{"compound": "InAlNSb", "space_group": "P3m1", "method": "PBEsol+D3", "remark": "doubtful", "average band velocity magnitude at E_F [10⁵ m/s]": 3.965}
{"compound": "B2 ZrRu", "space_group": "Pm-3m, cubic", "method": "GGA-PBE", "remark": "doubtful", "average band velocity magnitude at E_F [10⁵ m/s]": 6.003}
{"compound": "cubic Ti3Ag", "space_group": "Pm-3m, cubic", "method": "GGA-PBE", "remark": "doubtful", "average band velocity magnitude at E_F [10⁵ m/s]": 1.621}
{"compound": "Eu2HgCd", "space_group": "Fm-3m", "method": "GGA-PBEsol", "average band velocity magnitude at E_F [10⁵ m/s]": 2.903, "highest spin moment of any atom [μ_B]": 6.775}
{"compound": "NbAl2", "space_group": "Fm-3m", "method": "revTPSS", "remark": "doubtful", "average band velocity magnitude at E_F [10⁵ m/s]": 3.829}
{"compound": "rhombohedral CdZnSe2", "space_group": "R-3m, rhombohedral", "method": "PBEsol+D3(BJ)", "average band velocity magnitude at E_F [10⁵ m/s]": 4.135}
{"compound": "Ag", "method": "rSCAN", "average band velocity magnitude at E_F [10⁵ m/s]": 14.72}
{"compound": "B11 TiAg", "space_group": "P4/nmm, tetragonal", "method": "GGA-PBE", "remark": "doubtful", "average band velocity magnitude at E_F [10⁵ m/s]": 3.529}
{"compound": "PdAu3", "space_group": "Pm-3m", "system": "on the lattice of NiAu3", "method": "GGA-PBE", "remark": "doubtful", "average band velocity magnitude at E_F [10⁵ m/s]": 9.207}
{"compound": "cubic WRuAgAl", "space_group": "F-43m, cubic", "system": "lattice parameters set to TaRuAgAl values", "method": "r2SCAN+rVV10", "average band velocity magnitude at E_F [10⁵ m/s]": 2.975}
{"compound": "hexagonal HfN", "space_group": "P63/mmc, hexagonal", "method": "SCAN", "remark": "doubtful", "average band velocity magnitude at E_F [10⁵ m/s]": 5.191}
{"compound": "rhombohedral InBSb2", "space_group": "R3m, rhombohedral", "method": "r²SCAN", "remark": "doubtful", "average band velocity magnitude at E_F [10⁵ m/s]": 4.375}
{"compound": "dhcp Mg", "space_group": "P63/mmc", "method": "RPBE", "remark": "doubtful", "average band velocity magnitude at E_F [10⁵ m/s]": 8.615}
{"compound": "cubic LiAgAuSn", "space_group": "F-43m, cubic", "method": "LDA", "remark": "doubtful", "average band velocity magnitude at E_F [10⁵ m/s]": 11.71}
{"compound": "AuCu3-type YSn3", "space_group": "Pm-3m", "system": "-2.4% uniaxial strain along [111]", "method": "r²SCAN", "average band velocity magnitude at E_F [10⁵ m/s]": 7.513, "E(ε) − E(0) [meV atom⁻¹]": 3.103, "uniaxial normal stress (compression negative) [GPa]": -1.623}
{"compound": "rhombohedral InGaNSb", "space_group": "R3m, rhombohedral", "system": "(0001)-plane biaxial strain: +1.6%", "method": "GGA-PBE", "remark": "doubtful", "average band velocity magnitude at E_F [10⁵ m/s]": 4.073}